Co1 Ga6 In6 Pr4 (Im-3m) was studied in DFT-PBE, where its formation energy per atom equals -0.5 eV/atom.

Within PBE+rVV10L, Hf1 O4 W1 (P4/mmm) is found to have a formation energy per atom of -2.5 eV/atom.

As2 Ba1 Pd2 (C2/m) was studied in DFT-PBE, where its formation energy per atom equals -0.7 eV/atom.

C2 Mo1 Si1 (P3m1) was studied in PET-OMAD-S (machine-learned potential), where its formation energy per atom equals 0.2 eV/atom.

Within TPSS, ordered In0.5Al1.5O3 (Cm) (remark: doubtful: it includes the strain energy of another functional's geometry) is found to have a formation energy per atom of -2.6 eV/atom.

C1 Mo3 N3 Ti1 (P3m1) was studied in PET-MAD-S 1.6 (machine-learned potential), where its formation energy per atom equals -0.7 eV/atom.

Cd2HgF6 (Immm) was studied in SevenNet-l3i5 (machine-learned potential), where its formation energy per atom equals -2.0 eV/atom.

RbOs2C6 (Fd-3m) was studied in DFT-PBEsol, where its formation energy per atom equals 1.8 eV/atom.

Ga2 In1 P2 Sb1 (P3m1) was studied in DFT-PBE, where its formation energy per atom equals -0.2 eV/atom.

Within r2SCAN+D3(BJ), Cd3 Hg1 Mg2 Te6 (Cm) (remark: doubtful: it includes the strain energy of another functional's geometry) is found to have a formation energy per atom of -0.6 eV/atom.

Within DFT-r2SCAN, Ca4 Ga2 Mn2 O11 (P4/mmm) (remark: not the ground state; doubtful: it includes the strain energy of another functional's geometry) is found to have a formation energy per atom of -2.5 eV/atom.

Cr1 V4 Zr9 (P63/mmc) was studied in DFT-PBE, where its formation energy per atom equals 0.1 eV/atom.

Within PET-OMAD-S (machine-learned potential), C1 Si3 (P21/m) is found to have a formation energy per atom of 0.6 eV/atom.

Within DFT-PBEsol, Bi2 Pt2 Sr1 Zr1 (R3m) is found to have a formation energy per atom of -0.8 eV/atom.

Cd2 Mg1 Se3 (I-4m2) was studied in DFT (LDA), where its formation energy per atom equals -0.8 eV/atom.

Within PBE+D3, MgHg2Te3 (P3m1) (remark: doubtful: it includes the strain energy of another functional's geometry) is found to have a formation energy per atom of -0.3 eV/atom.